Within DD-PBE0, a neutral cadmium monovacancy (VCd) in MgCd2Se3 [Imm2, #44] (supercell size: 30 atoms) is found to have a calculated widest gap near the Fermi level of 1.534 eV and a largest spin moment on one atom of 0.311 μB.